Simulation summary

DFT-r2SCAN run on Nb5Si2 (C2/c) finished: formation energy = -0.38 eV per atom
DFT-HSE06 run on magnesium osmium oxide MgOs2O6 (Pnn2) finished: formation energy = -1.33 eV per atom
r2SCAN+D4 run on I-copper tungsten sulfide (I-42m) finished: formation energy = -0.53 eV per atom
DFT-r2SCAN run on FePtBe2 (I4/mmm) finished: formation energy = -0.43 eV per atom
DFT-r2SCAN run on Fe2Pd4SeS3 (Cm), no spin finished: formation energy = -0.24 eV per atom
DFT-r2SCAN run on NaTi(HF2)F4 (P-1) finished: formation energy = -3.08 eV per atom
r2SCAN+rVV10 run on W2Fe3Ge (P63/mmc) finished: formation energy = -0.01 eV per atom
r2SCAN+rVV10 run on tungsten trioxide (WO3) (R3c) finished: formation energy = -2.33 eV per atom; vs measured: WO3 (P21/c): formation enthalpy -201.45 kcal/mol (298 K, yellow form)
r2SCAN+rVV10 run on Ca3Pb2Sn4 (Cmmm) finished: formation energy = -0.49 eV per atom
DFT-r2SCAN run on RhHfO2(BO3) (Cc) finished: formation energy = -2.46 eV per atom
r2SCAN+rVV10 run on Ga(HF2)F2 (P2_1/c) finished: formation energy = -2.50 eV per atom
DFT-r2SCAN run on BaCu3PSe5 (P1) finished: formation energy = -0.65 eV per atom
r2SCAN+rVV10 run on tin tungsten oxide SnWO3 (P1) finished: formation energy = -1.86 eV per atom
DFT-r2SCAN run on LaFe4Al8 intermetallic (P1) finished: formation energy = -0.28 eV per atom
r2SCAN+U run on LiNiMnO4 (Imma) finished: formation energy = -1.71 eV per atom
r2SCAN+U+rVV10 run on chromium titanium fluoride CrTiF8 (I4_1/a) finished: formation energy = -3.09 eV per atom